Simulation summary

According to MACE-MPA-0+D3(BJ) (machine-learned potential), HfSn2S6 (C2/m) has a formation energy from the elements of -0.91 eV atom⁻¹.
At the r2SCAN+SOC level, the Pt2Ta (001) surface (No. 139) (16.8 Å film) shows a density of states within about 0.2 eV of the Fermi energy of 0.473 states/eV per atom.